First-principles data

We ran optB86b-vdW on Gd3Ga5O12 in Ia-3d and found that its spin moment of Gd is 6.83 μB. When GdPd3 in Pm-3m is calculated with r²SCANh, the spin moment of Gd is 7.04 μB.